First-principles data

crystal & system & method & remark & result \\
\hline
a-Al₂O₃ with a surface OH coverage of 7.2 per nm² & reaction OH* + phenol → OPh* + H2O, 1.11 nm² supercell & ωB97M-V//r2SCAN+rVV10 & r2SCAN+rVV10 missed its lab check on barriers; one patch of a glass that a learned potential made; the slab has a lower form & transition-state energy relative to the separated reactants -0.43 eV \\
amorphous HfO2 with 6.7 OH per nm² & reaction O-H* + HfCp2Me2 → O-Hf(C5H5)Me2* + CpH (HfCp2Me2 = bis(cyclopentadienyl)dimethylhafnium) at a full inhibitor layer of aniline (bound by aniline + OH* → C6H6N* + H2O; 4.2 per nm²), 1.19 nm² cell & HSE06-D3(BJ)//r2SCAN+rVV10 & not checked against measurements; from a constrained structure, not a true saddle; one patch of a glass that a learned potential made & transition-state energy relative to the separated reactants 5.51 eV; reaction barrier from the adsorbed state 6.22 eV; ΔE‡ shift of the TS level by the inhibitor (inhibited − uninhibited, best site on each) 5.64 eV \\
amorphous Si₃N₄ with 4.3×10¹⁴ cm⁻² NH₂ and 4.3×10¹⁴ cm⁻² NH & reaction N-H* + Ru(tmm)(CO)3 → N-Ru(CO)3(tmm·H)* (Ru(tmm)(CO)3 = tricarbonyl(trimethylenemethane)ruthenium) at a full inhibitor layer of hexafluoroacetylacetone (enol) (bound by Hhfac + NH2* → C5HO2F6* + NH3; 1.7 per nm²), 1.16 nm² supercell & r2SCAN+rVV10 & not checked against measurements; from a constrained structure, not a true saddle; its edge-sharing tetrahedra may be unusually reactive; one patch of a glass that a learned potential made; the slab has a lower form & transition-state energy relative to the separated reactants 2.29 eV; reaction barrier from the adsorbed state 2.85 eV; ΔE‡ shift of the TS level by the inhibitor (inhibited − uninhibited, best site on each) 1.92 eV \\
a-SiO₂ with a surface OH coverage of 4.1 per nm² & reaction O-H* + Mo(C6H6)2 → O-Mo(C6H6)(C6H6·H)* at a full inhibitor layer of bis(dimethylamino)dimethylsilane (bound by SiMe2(NMe2)2 + H* → SiC4H12N* + C2H7N; 2.1 per nm²), 1.45 nm² supercell & optB88-vdW//r2SCAN+rVV10 & not checked against measurements; a structure isn't fully relaxed; one patch of a glass that a learned potential made; the slab has a lower form & transition-state energy relative to the separated reactants 1.38 eV; ΔE‡ shift of the TS level by the inhibitor (inhibited − uninhibited, best site on each) 1.80 eV; reaction energy to the adsorbed products, relative to the separated reactants 0.67 eV \\
vitreous MgAl₂O₄ & reaction Al-O + H2O → Al-OH + H-O of one molecule with one Al-O bond, for one 1.84 Å Al–O bond chosen for a low-energy transition state, attacked Al bonded to 5 O, leaving O bonded to 2 Al and 1 Mg at 94° and 141° to that bond & rev-vdW-DF2 on r2SCAN+rVV10 geometries & barely checked against measurements; a learned potential made the glass; other bonds change too; probably about 0.2 eV too low, to judge by coupled cluster on molecules; the search is unsure in glasses with a metal; leaves out any barrier to the bond's final parting & energy of the transition state with respect to the separated reactants (free molecule and glass) 0.00 eV \\
vitreous HfAl₂O₅ & reaction Hf-O + H2O → Hf-OH + H-O of one molecule with one Hf-O bond, at one representative 2 Å Hf–O bond, attacked Hf coordinated by 7 O, leaving O by 1 Al and 2 Hf at 103° and 121° to that bond & PBE0-D3(BJ) on r2SCAN+rVV10 geometries & barely checked against measurements; a learned potential made the glass; other bonds change too; probably about 0.2 eV too low, to judge by coupled cluster on molecules; the search is unsure in glasses with a metal; the attacked bond doesn't fully break & energy of the transition state with respect to the separated reactants (free molecule and glass) 1.17 eV; ETS − E(lowest state of the molecule beside the bond) 1.01 eV \\
clean Ru(0001) & reaction [C2H3O2]* + Ru(dmbd)(CO)3 → [C2H3O2]Ru(dmbd)(CO)2* + CO (Ru(dmbd)(CO)3 = tricarbonyl(2,3-dimethylbutadiene)ruthenium) at a full inhibitor layer of acetic acid (bound by AcOH → C2H3O2* + ½ H2; 7.6 per nm²), less one molecule per cell,, 1.57 nm² supercell & rev-vdW-DF2//r2SCAN+rVV10 & not checked against measurements; from a constrained structure, not a true saddle; the true top may be higher & transition-state energy relative to the separated reactants 2.24 eV; reaction barrier from the adsorbed state 2.61 eV \\
hydroxylated monoclinic ZrO2(-111), with 4.5 bridging OH per nm² & reaction O-H* + HfCl4 → O-HfCl3* + HCl at a full inhibitor layer of butanal (bound by butanal + H* → C4H9O*; 3.0 per nm²), 1.33 nm² cell & r2SCAN+rVV10 & not checked against measurements; a lower path may exist; from a constrained structure, not a true saddle; the top may be a constrained point on the way into the layer & transition-state energy relative to the separated reactants -0.20 eV; ΔE‡ shift of the TS level by the inhibitor (inhibited − uninhibited, best site on each) 2.16 eV \\
SiN:H (amorphous, H content 20 at.%, model Si₄₄N₆₂H₂₆) & reaction Si-H + H2 → Si-H + H2 of one molecule with one Si-H bond, scissile bond 1.47 Å, one site picked for low product energy, Si reaction center bound to 1 H and 3 N, departing H bound to 1 Si & rev-vdW-DF2 on r2SCAN+rVV10 geometries & barely checked against measurements; the glass is a bond-switching model; other bonds change too; probably about 0.2 eV too low, to judge by coupled cluster on molecules & energy of the transition state with respect to the separated reactants (free molecule and glass) 2.42 eV; ETS − E(lowest state of the molecule beside the bond) 2.60 eV \\
bare Cu(111) & reaction Ru(tmm)(CO)3 → Ru(tmm)(CO)2* + CO* (Ru(tmm)(CO)3 = tricarbonyl(trimethylenemethane)ruthenium) at a full inhibitor layer of aniline (bound by aniline → C6H6N* + ½ H2; 5.4 per nm²), 1.48 nm² cell & rev-vdW-DF2//r2SCAN+rVV10 & not checked against measurements; a higher saddle may lie on the way; a surface atom is drawn up, over an unknown barrier; an unconfirmed saddle & transition-state energy relative to the separated reactants 1.93 eV; reaction barrier from the adsorbed state 2.23 eV; ΔE‡ shift of the TS level by the inhibitor (inhibited − uninhibited, best site on each) 1.99 eV \\
H-terminated Si(100)-(2×1), one H per surface dimer atom & reaction Si-H* + Si2Cl6 → Si-Cl* + SiH(SiCl3)Cl2, 1.18 nm² supercell & ωB97M-V//r2SCAN+rVV10 with a CCSD(T) cluster correction & r2SCAN+rVV10 missed its lab check on barriers & transition-state energy relative to the separated reactants 1.15 eV \\
a-SiCN:H with 21 at.% H (modeled as Si₄₆N₃₂C₂₆H₂₈) & reaction Si-C + H2O → Si-OH + H-C of one molecule with one Si-C bond, 3-bond average, typical sites & rev-vdW-DF2 on r2SCAN+rVV10 geometries & barely checked against measurements; the glass is a bond-switching model; this glass's gap and easiest reactions may be those of defects; probably about 0.2 eV too low, to judge by coupled cluster on molecules; many such bonds gave no path & energy of the transition state with respect to the separated reactants (free molecule and glass) 1.70 eV \\
Cu₂O(100) with 5.6 bridging OH/nm² (model of native copper oxide) & reaction O-H* + MoCl5 → O-MoCl4* + HCl at a full inhibitor layer of butylphosphonic acid (bound by BuPO3H2 + OH* → PC4H10O3* + H2O; 5.6 per nm²), less one molecule per cell,, 1.43 nm² supercell & rev-vdW-DF2//r2SCAN+rVV10 & not checked against measurements; a higher saddle may lie on the way; a surface atom is drawn up, over an unknown barrier; an unconfirmed saddle; the reference layer relaxed to a lower form & transition-state energy relative to the separated reactants 0.35 eV; ΔE‡ shift of the TS level by the inhibitor (inhibited − uninhibited, best site on each) 1.84 eV \\
vitreous Zr₂Al₂O₇ & reaction Al-O + NH3 → Al-NH2 + H-O of one molecule with one Al-O bond, one site chosen for a low-lying TS, bond length 1.85 Å, attacked Al neighbors: 5 O, leaving O neighbors: 1 Al + 3 Zr, angles to the bond: 91°, 101°, 110° & rev-vdW-DF2 on r2SCAN+rVV10 geometries & barely checked against measurements; a learned potential made the glass; other bonds change too; probably about 0.2 eV too low, to judge by coupled cluster on molecules; the search is unsure in glasses with a metal; the attacked bond doesn't fully break & energy of the transition state with respect to the separated reactants (free molecule and glass) 1.23 eV; ETS − E(lowest state of the molecule beside the bond) 1.35 eV \\
clean Co(0001) & reaction MoO2Cl2 → MoOCl2* + O* at a full inhibitor layer of butanethiol (bound by BuSH → C4H9S* + ½ H2; 6.1 per nm²), 1.47 nm² supercell & rev-vdW-DF2//r2SCAN+rVV10 & not checked against measurements; the inhibitors move aside, over an unknown barrier; the top may be a constrained point on the way into the layer & transition-state energy relative to the separated reactants 2.32 eV; ΔE‡ shift of the TS level by the inhibitor (inhibited − uninhibited, best site on each) 3.79 eV \\
clean W(110) & reaction [S]* + Hf(OtBu)4 → OtBu* + [S]Hf(OtBu)3* (Hf(OtBu)4 = tetrakis(tert-butoxo)hafnium) at a full inhibitor layer of butanethiol (bound by BuSH → C4H9* + S* + ½ H2; 2.7 per nm²), 1.48 nm² supercell & rev-vdW-DF2//r2SCAN+rVV10 & not checked against measurements & transition-state energy relative to the separated reactants 2.15 eV; reaction barrier from the adsorbed state 2.95 eV; reaction energy to the adsorbed products, relative to the separated reactants 1.68 eV; reaction energy to the fully separated products, referenced to the separated reactants 4.81 eV \\